According to PBE, the (110) face of cubic Ni2Si (space group Fm-3m) (13.2 Å thick film) has a specific surface energy of 1.56 J m⁻².